DFT results

DFT-r2SCAN run on hexagonal Bi₂Zr₆Hf in P6̄2m, no. 189 finished: interband contribution to ε2 at 0.5 eV = 67, interband contribution to ε2 at 0.75 eV = 55, interband contribution to ε2 at 1 eV = 40, interband contribution to ε2 at 1.25 eV = 33, interband contribution to ε2 at 1.5 eV = 31, interband contribution to ε2 at 2 eV = 22